{"formula": "Be3N2", "sg": "P63/mmc", "xc": "diffusion Monte Carlo on cohesion (with LDA's fixed nodes)", "E_coh (DMC) [eV/atom]": 5.16}
{"formula": "Ca2C3", "sg": "C2/m, no. 12", "xc": "diffusion Monte Carlo on cohesion (with LDA's fixed nodes)", "E_coh (DMC) [eV/atom]": 5.48}